DFT results

Task: estimate the revPBE result for Cs4TiSnCl12 (cesium titanium tin chloride) [P4/mmm].
Answer: calculated bandgap 2.41 eV

Task: estimate the GGA-PBE result for LiMg2Pt [Fm-3m] (+1% biaxial strain in the (001) plane, other dimensions held).
Answer: calculated bandgap 0.00 eV

Task: estimate the revTPSS result for GeSi5C5Sn [P3m1] (ε_biax = +0.5% in the (0001) plane).
Answer: calculated bandgap 0.00 eV

Q: What does r2SCAN+D3(BJ)-ATM give for TaNbRu2 intermetallic [P4mm] (ε_biax = +1.5% in the (110) plane)?
A: The calculated bandgap is 0.00 eV.

Q: What does GLLB-SC give for 3R-MoS2 [R3m] (-3% biaxial strain in the (0001) plane)?
A: The calculated bandgap is 1.35 eV.

Task: estimate the HSE06@PBE result for a sheet of Sn2STe (+4% biaxial strain in its plane).
Answer: calculated bandgap 1.10 eV

Task: estimate the HSE03 result for CsVMo2O8 (cesium vanadium molybdenum oxide) [P-3m1].
Answer: calculated bandgap 0.00 eV

Task: estimate the HSE result for ScCu2InO4 [P-3m1].
Answer: calculated bandgap 1.93 eV

Task: estimate the PBE0@PBE result for Ag2PbO2 (silver lead oxide) [C2/c].
Answer: calculated bandgap 3.17 eV

Q: What does HSE give for CdHgSSe [R3m] (ε_biax = -4.5% in the (0001) plane)?
A: The calculated bandgap is 0.72 eV.

Task: estimate the GW (G0W0@PBE) result for SiO2 [P4_2/mnm] (same cell size and shape as GeO2).
Answer: calculated bandgap 4.74 eV
When unstrained SiO2 (amorphous, fused silica) is measured, the band gap is 8.9 eV.

Q: What does GGA-PBEsol give for Pt5CoSi2Ge [Amm2]?
A: The calculated bandgap is 0.00 eV.